When the removal of one surface atom as MgCl2(g) on hydroxylated MgO(111) surface (13.1 bridging OH per nm²) after substitution of 3.3 OH per nm² with Cl (0.92 nm² surface cell) is calculated with r2SCAN+rVV10 (remark: not checked against measurements; an upper bound), the lowest-energy removal cost among the sites examined, any ligands taken off the surface is 6.02 eV. When 6-atom Mn nucleus on a Cu(111) substrate (most favorable stacked or standing-up configuration) is calculated with r2SCAN+rVV10, the min. d(Mn–Mn), intracluster is 2.52 angstrom, the closest contact with a surface Cu atom is 2.43 angstrom, the qB(cluster) is 1.80 e, the sum of the Hirshfeld spin moments of the cluster atoms is 9.7 μ_B and the metal–support adhesion energy of the whole cluster, with the free cluster held in its adsorbed shape (positive if bound) is 10.09 eV. When the reaction CF3COOH → O2CCF3* + H* (opening one of the surface's Si-O bonds) on methylated amorphous SiO2 (a model of SiOCH), with 2.8 Si-CH3 and 1.4 OH per nm² (1.45 nm² cell) is calculated with r2SCAN+rVV10 (remark: one patch of a glass that a learned potential made; the slab may have a lower form), the partial charge of the reacting Si atom at the transition state from Bader analysis is 3.21 e and the partial charge of the reacting H atom at the transition state from Bader analysis is 0.65 e. We ran a collision-limit estimate on ωB97M-V//PBE0-D3(BJ) on the gas-phase reaction TiCl3(OiPr) → TiCl2(OiPr) + Cl (remark: not checked against measurements) and found that its log10(k∞,max/s⁻¹) at 200 °C is -23.5, its log10(k∞,max/s⁻¹) at 300 °C is -16.4 and its log10(k∞,max/s⁻¹) at 400 °C is -11.4. We ran r2SCAN on r2SCAN+rVV10 geometries on an S atom (bonded to H and C, and to 2 Ru of the surface) of intact adsorbed MeSH on clean Ru(0001) (adsorbed at a surface density of 0.99 × 10¹⁴ per cm²) (remark: at best metastable, as a reacted form is lower) and found that its S Bader charge (ground state) is -0.02 e, its Bader charge of S with the core hole (hole charge included) is -0.24 e and its Bader electrons gained by the adsorbate upon core-hole creation (overestimates the charge transfer) is 0.81. We ran r²SCAN on Bi-doped SiGe (F-43m, 2.2×10²⁰ cm⁻³, 0.926% of Ge sites substituted) (ordered-alloy model without spin-orbit coupling, periodic arrangement of neutral dopant atoms, undoped bulk r2SCAN cell dimensions) (remark: not checked against measurements) and found that its number of free electrons per dopant atom is 1. We ran r2SCAN+rVV10 on the reaction Si-N + HCl → Si-Cl + H-N of one molecule with one Si-N bond in amorphous-phase Si₃N₄ (bond selected as typical, Si–N distance 1.68 Å, first shell of 4 N for the attacked Si and 3 Si for the leaving N, Si–N–Si angles involving the bond 126°, 137°) (remark: this method missed its lab check on reaction energies; a learned potential made the glass; other bonds change too; the molecule splits at another bond first; the attacked bond doesn't fully break) and found that its Gibbs energy of reaction ΔrG (25 °C, all partial pressures 1 bar) is 4.19 eV, its Gibbs energy of reaction ΔrG (400 °C, all partial pressures 1 bar) is 4.83 eV and its Gibbs energy of reaction ΔrG (900 °C, all partial pressures 1 bar) is 5.66 eV. When an O atom (neighbours Ga at 1.82 Å (which has 4 O), Zn at 2.02 Å (5 O), In at 2.08 Å (5 O); 2.38 Å from the defect) at an O vacancy (charge +2; the missing O was bonded to 1 In and 2 Ga; nearest metals In at 2.3 Å, Ga at 2.5 Å, Zn at 2.9 Å, Ga at 3.1 Å and Ga at 3.5 Å) in low-density a-InGaZnO₄ model with ρ = 5.53 g·cm⁻³ is calculated with LAK ΔSCF on r2SCAN geometries (remark: not checked against measurements; a learned potential made the glass; without the cell's charged background, about 0.2 eV higher per unit of positive charge), the ΔBE(O 1s) relative to the O mean in the defect-free film is 0.49 eV. When the reaction Mo(CH3NCH2)(N(CH3)2)3* → Mo(N(CH3)2)3* + CH3NCH2* on Mo(321) is calculated with r2SCAN+rVV10//rev-vdW-DF2 (remark: the same calculation in rev-vdW-DF2 missed its lab check), the intrinsic activation energy of the surface step, from the adsorbed reactant is 0.36 eV. When substitutional N on the O site in hafnium oxide (HfO₂) in Pca2₁ (charge +2, spin 1/2, on the O site with 3 Hf at a mean 2.10 Å, about C1 symmetry, nucleus: O with 4 Hf at 2.13 to 2.28 Å, 2.49 Å from the atom with the most spin) is calculated with HSE (remark: the electron may be partly the host's own), the smallest-magnitude principal value of the ¹⁷O hyperfine tensor is -3.07 MHz, the intermediate-magnitude principal value of the ¹⁷O hyperfine tensor is -3.15 MHz, the ¹⁷O principal hyperfine coupling constant (largest in magnitude) is -11.0 MHz and the core-polarisation term of the isotropic ¹⁷O HFCC is 1.81 MHz. We ran GGA-PBEsol on Ru_5 cluster supported on a WSe₂ monolayer (most stable structure located, not reacted with the substrate) (remark: the same calculation in r2SCAN+rVV10 missed its lab check) and found that its energy released per atom when isolated adatoms aggregate into the cluster (positive if exothermic) is 1.61 eV, its E_(N−1) + E1 − EN (adsorbed clusters and isolated adatom) is 2.28 eV, its energy per metal atom referenced to the bulk phase of the metal is 3.09 eV and its binding energy per atom relative to free atoms (positive = bound) is 4.68 eV. When Ni(CH₂CHCH₂)₂(g) + Si₂H₆(g) → NiSi₂(s) + 2 CH₃CHCH₂(g) + 2 H₂(g) is calculated with r2SCAN+rVV10//rev-vdW-DF2 (remark: this method missed its lab check, putting depositions too far uphill), the ZPE-uncorrected reaction energy (electronic energies only) is -3.29 eV, the reaction Gibbs energy at 200 °C with all gaseous species at partial pressures of 1 bar is -4.35 eV, the reaction Gibbs energy at 300 °C with all gaseous species at partial pressures of 1 bar is -4.59 eV and the reaction Gibbs energy at 400 °C with all gaseous species at partial pressures of 1 bar is -4.83 eV. When SrCu2Ga in R-3m (r2SCAN structure) is calculated with LAK, the ballistic conductance per unit area across the (0001) plane is 0.222 ×10¹⁵ S/m², the ballistic conductance per unit area across the (101̄0) plane is 0.730 ×10¹⁵ S/m², the ballistic conductance per unit area across the (112̄0) plane is 0.716 ×10¹⁵ S/m² and the ballistic conductance per unit area across the (101̄1) plane is 0.711 ×10¹⁵ S/m². We ran rev-vdW-DF2 on Si-terminated HfSi(210) (lattice constants b < c < a) with adsorbed SiIN(CH₃)₂ (remark: some starts fell apart, so it may be short-lived) and found that its adsorbate Si–I bond length is 2.76 angstrom. We ran ωB97M-V/C-PCM//B3LYP-D4 on the aqueous cleavage of the Si-Si bond of Si(SiH3)2(OH)-SiH3 (a cluster model of silicon) by F⁻ (1 further explicit water, etchant at 1 mol/L, associative path) (remark: this method missed its lab check; with so few waters the separated reactants lie too high, so the etchant seems too reactive) and found that its G(reactant complex) − G(separated reactants) at 25 °C is -10.0 kJ mol⁻¹, its Gibbs energy of activation Δ‡G for TS1 measured from the isolated reactants (formation of the Si-F bond, 25 °C) is 2.2 kJ mol⁻¹, its relative Gibbs energy of intermediate 1 (adduct, 25 °C, separated reactants = 0) is -2.6 kJ mol⁻¹, its Gibbs energy change from the separated reactants to transition state 2 (Si–Si bond scission) at 25 °C is 15.2 kJ mol⁻¹, its ΔG of the second intermediate vs. separated reactants (bond broken, new group bound to the center, 25 °C) is 6.2 kJ mol⁻¹ and its Gibbs free energy of the product complex relative to the separated reactants at 25 °C is -80.1 kJ mol⁻¹. When loss of one Cl atom from adsorbed Nb(CH₃)Cl to the surface, forming Nb(CH₃)* and Cl*, on Si-terminated NbSi₂(101̄2) is calculated with rev-vdW-DF2 (remark: this method puts whole depositions too far uphill), the ΔEr (each adsorbed species calculated separately) is 0.30 eV. We ran HSE on tetragonal (P42/nmc) Hf0.5Zr0.5O2 with S on 6.25% of the anion sites (relaxed lattice parameters and positions (zero stress), one Hf₁₆Zr₁₆O₆₀S₄ SQS, no configurational averaging) (remark: not checked against measurements; the tetragonal cell is distorted, and is tetragonal only on average) and found that its calculated E_gap (counting any defect levels) is 3.60 eV. We ran HSE06 on r2SCAN+rVV10 geometries on t-HfO₂:Be (P42/nmc) with 6.25% Be on the cation sublattice and 3.12% charge-compensating V_O on the O sublattice (relaxed lattice parameters and positions (zero stress), one Hf₃₀Be₂O₆₂ SQS, no configurational averaging) (remark: not checked against measurements; the tetragonal cell is distorted, and is tetragonal only on average) and found that its calculated E_gap (counting any defect levels) is 5.76 eV. When cyclo[CH2CH2CH2CHCHCH] adsorbed on Mo/Si-terminated tetragonal MoSi2(110) is calculated with optB88-vdW//rev-vdW-DF2 (remark: the same calculation in rev-vdW-DF2 missed its lab check), the energy of formation from CH₄(g) and H₂(g) is 4.53 eV. When interstitial Cd in diamond cubic Si in Fd-3m (net spin 0 μB at charge +2 and 1 μB at charge +1) is calculated with HSE (remark: one charge is never the lowest (negative U); such energies were too low in their lab check), the vertical emission energy for radiative electron capture at charge state +2 is 0.54 eV, the vertical photoionization energy for electron emission from charge state +1 is 0.56 eV, the vertical emission energy for radiative capture of a hole by the defect in charge state +1 is 0.58 eV and the vertical optical ionization energy, hole to the valence band, initial charge state +2 is 0.60 eV. We ran r2SCAN+rVV10 on Si₂Cl₆/Rh(111), clean surface (molecular adsorbate, areal density 1.01 nm⁻²) (remark: at best metastable, as a reacted form is lower in r2SCAN+rVV10) and found that its shortest Cl(adsorbate)-Rh(surface) bond length is 2.50 angstrom, its largest change in Si–Cl bond distance upon adsorption is 0.039 angstrom and its largest Δd(Si-Si) on adsorption is 0.029 angstrom. When an ordered monolayer of the phosphonic acid C12H27O3P (R-PO(OH)2 → RPO3H* + ½ H2, R = dodecyl) on clean Au(111) is calculated with BEEF-vdW on rev-vdW-DF2 geometries (remark: not checked against measurements; without the herringbone reconstruction; a small difference, which magnifies errors), the energy change per molecule added on taking the packing density from 3.43 to 3.92 per nm² (negative if energy is released) is -0.5 eV and the energy change per molecule added on taking the packing density from 3.92 to 4.58 per nm² (negative if energy is released) is -0.3 eV. When an adatom of W on free-standing monolayer WS2 (2H) under 2% biaxial compression is calculated with HSE (remark: the same atoms are lower as another defect; such sites, shapes and spins missed their lab check), the total spin magnetization for charge state +1 is 5 μ_B and the total spin magnetization for charge state 0 is 6 μ_B. We ran r²SCAN on a Zn atom (bonded to 4 O at 1.87 to 2.11 Å) in In-Ga-Zn oxide (amorphous, 5:1:6 metal atomic ratio) (quenched, defect-free, sample ID 3) (remark: such values missed their lab check; a learned potential made the glass) and found that its ⁶⁷Zn NQCC (C_Q) is -20.6 MHz and its asymmetry parameter η of the electric field gradient tensor is 0.61.